MoW2GeSi5 (space group Cm, monoclinic) was studied in LDA (VWN) (remark: doubtful: it includes the strain energy of another functional's geometry), where its W3GeSi5–Mo3GeSi5 mixing energy (Cm endmembers as reference) equals -0.986 meV per atom.